| Crystal | Space group | System | Method | Remark | Result | experiment |
|---|---|---|---|---|---|---|
| gas-phase dissociative ionization e⁻ + PH2(OtBu) → PH2⁺ + OtBu + 2 e⁻ | - | - | B2GP-PLYP-D3(BJ)//ωB97X-D3(BJ) | not checked against measurements | thermochemical threshold energy at 0 K 13.14 eV | - |
| H/Si(100)-(2×1) at one H per dimer atom | - | acetic acid adsorbed, 1.18 nm² supercell | r2SCAN+rVV10 | not checked against measurements | molecular adsorption energy (negative if bound) -0.36 eV | - |
| amorphous In-Zn oxide (In:Zn = 1:1) | - | Zn atom (bonded to 4 O; 3.53 Å from the defect) at interstitial H (charge -1; as H on metal; nearest metals Zn at 1.7 Å, In at 1.9 Å, Zn at 2.5 Å, Zn at 3.2 Å and In at 3.3 Å) | r2SCAN meta-GGA | not checked against measurements; a learned potential made the glass; usually not the lowest form at this charge; without the cell's charged background, about 0.2 eV higher per unit of positive charge; with the core hole its sign may differ | initial-state Zn 1s binding-energy shift (relative to its element's mean in the defect-free film) 0.14 eV; initial-state Zn 1s binding-energy shift (relative to the same atom without the defect) 0.07 eV | - |
| cubic GaP | - | Y dopant on a Ga site | DD-RSH-CAM | this charge state isn't settled | distance from the Y atom to its nearest neighbour, P (charge +1) 2.60 Å; displacement of the Y atom from the lattice site (charge +1) 0.60 Å; distance from the Y atom to its nearest neighbour, P (charge 0) 2.57 Å; displacement of the Y atom from the lattice site (charge 0) 0.24 Å | - |
| La/Ta co-doped tetragonal ZrO2 (P42/nmc) with 3.12% La and 3.12% Ta on the cation sites | - | fully relaxed Zr30LaTaO64 supercell, one special quasi-random structure | GGA-PBEsol | not checked against measurements | shortest edge of the pseudocubic cell 5.081 Å; middle edge of the pseudocubic cell 5.089 Å; longest edge of the pseudocubic cell 5.197 Å | - |
| the gas-phase reaction [PbF2]2 → 2 PbF2 | - | - | ωB97M-V//PBE0-D3(BJ) | not checked against measurements | dissociation enthalpy at 298 K 176.4 kJ/mol; Gibbs energy of reaction at 298 K and 1 bar 127 kJ/mol; Gibbs energy of reaction at 500 K and 1 bar 91 kJ/mol; Gibbs energy of reaction at 700 K and 1 bar 57 kJ/mol | - |
| HfO2:Si (Pca2₁, Si on 6.25% of cation sites) | - | ε = -2% (biaxial), (111) film, Hf30Si2O64 SQS supercell, uniform P reversal, spacer and polar layers trading places | GGA-PBEsol | not checked against measurements | energy of the reversed state relative to the start, with the dopants left in place 0.0 meV per formula unit; spontaneous polarization (half the charge switched along c) 44.7 μC/cm² | - |
| clean W(110) surface | - | MoCl5 adsorbed on a full inhibitor layer of bis(dimethylamino)dimethylsilane (bound by SiMe2(NMe2)2 → SiC4H12N* + C2H6N*; 1.3 per nm²), less one molecule per cell,, 1.48 nm² supercell | r2SCAN+rVV10 | - | shortest distance from the molecule's Cl to the surface's W 2.53 Å; shortest distance from the molecule's Mo to the surface's W 2.61 Å; height of the precursor's Mo above the undisturbed layer's top heavy atom -1.4 Å; net Bader charge of the adsorbed molecule -2.07 e | - |
| the reaction CH2C(O)CHC(CH2)O* → CH2C(O)CHC(CH)O* + H* on Mo(321) | - | - | RPBE//rev-vdW-DF2 | not checked against measurements | reaction energy (each species adsorbed separately) -0.54 eV | - |
| gas-phase dissociative electron attachment e⁻ + AlH(NHMe) → AlH⁻ + NHMe | - | - | PBE0-D3(BJ)//ωB97X-D3(BJ) | not checked against measurements | thermochemical threshold energy at 0 K 2.46 eV | - |
| 1,3-dimethylimidazol-2-ylidene adsorbed on bare Cu(111) | - | molecular adsorption, coverage 1.14 nm⁻² | vdW-DF2 | the same calculation in r2SCAN+rVV10 missed its lab check | adsorption energy (negative if bound) -1.13 eV | - |
| GaN (P63mc) with O on 1.39% of the N sites (6.1×10²⁰ cm⁻³) | - | periodic array of neutral dopants, at the undoped r2SCAN lattice, no spin-orbit coupling | LAK on r2SCAN geometries | the same calculation in HSE06 missed its lab check | rise of the absorption edge (undoped host with as many electrons in rigid bands) 1.049 eV; optical effective mass (undoped host with as many electrons in rigid bands) 0.373 m_e; unscreened plasma energy (undoped host with as many electrons in rigid bands) 1.50 eV | - |
| Ti | P63/mmc | - | GGA-PBEsol | - | cohesive energy 5.82 eV/atom | Ti (hcp, P63/mmc): cohesive energy 468.92 kJ/mol |
| tetragonal TiAl3 | I4/mmm, no. 139 | F interstitial defect, F incorporated from HF with loss of H2, at its preferred site coordinated to 2 Al and 1 Ti | r2SCAN meta-GGA | not checked against measurements | solution energy (without zero-point energy) 1.39 eV; solution energy (with zero-point energy) 1.33 eV | - |
| beta-Si3N4 | P63/m | interstitial B, charge +1 | HSE06 hybrid DFT | its small supercell probably lowers the symmetry | on-site force constant of B (softest direction) 9.2 eV/Å²; on-site force constant of B (intermediate direction) 23.8 eV/Å²; on-site force constant of B (stiffest direction) 42.0 eV/Å² | - |
| Ti vacancy in a stack of monoclinic ZrO2(010) between TiN(001) electrodes with 5.5 more O per nm² | - | at a depth of 4.3 Å into the electrode from interface 1, bonded to 6 N, 9.2×10¹³ cm⁻² | r2SCAN meta-GGA | one site in one model; only its sign was checked against measurements | shift of the electron barrier (positive if the effective work function rises) 0.02 eV | - |